| compound | symmetry | system | functional | binding energy for Al_Hf^0 + Ta_Hf^+ ⇌ (Al_Hf-Ta_Hf)^+ (> 0 is attractive) [eV] | binding energy for Al_Hf^- + Ta_Hf^+ ⇌ (Al_Hf-Ta_Hf)^0 (> 0 is attractive) [eV] | binding energy for Al_Hf^- + Ta_Hf^0 ⇌ (Al_Hf-Ta_Hf)^- (> 0 is attractive) [eV] | binding energy for Al_Hf^- + Ta_Hf^- ⇌ (Al_Hf-Ta_Hf)^2- (> 0 is attractive) [eV] |
|---|---|---|---|---|---|---|---|
| monoclinic HfO2 | P2_1/c, no. 14 | Ta_Hf–Al_Hf | PBE0 | 0.19 | 0.41 | 0.11 | -0.08 |